According to r2SCAN, Ba6Tc2ON6 (R-3) has a number of electrons in occupied 2p states per N atom of 4.2 and a centroid of the occupied N 2p PDOS (E_F = 0) of -3.88 eV.
At the r2SCAN level, Tb2Ni3B6 (Cmmm) shows a spectral width of the indefinite-permittivity range of 0.00 eV and an average interband ε₂ between 800 and 2500 nm of 37.
At the r2SCAN level, Ni4ZrB4 (P4_2/nmc) shows a Ni NQCC (absolute value) of 8.29 MHz, a max. NQR freq. (Ni) of 4.17 MHz, an EFG V_zz (B) of -0.86 ×10²¹ V/m², a B quadrupolar asymmetry parameter η_Q of 0.05, a B NQCC (absolute value) of 0.840 MHz and a max. NQR freq. (B) of 0.420 MHz.
According to r2SCAN, Ag2Ba3Si2 (C2/m) has a C11 of 47.8 GPa, a C12 of 28.8 GPa, a C13 of 22.2 GPa, a C22 of 55.0 GPa, a C23 of 21.4 GPa and a C33 of 54.3 GPa.